{"compound": "gaseous MoCl5(py)", "system": "name: pentachloro(pyridine)molybdenum", "method": "ωB97X-D3(BJ)", "widest angle at molybdenum between Mo–Cl and Mo–N bonds [deg]": 180}